KNa2Au3As2 (potassium sodium gold arsenide) [No. 166]; PET-OMAD-S (machine-learned potential); volume 23.5 Å³ per atom
Ba4SrAu2O8 [I4/mmm]; DFT (PBEsol); volume 16.6 Å³ per atom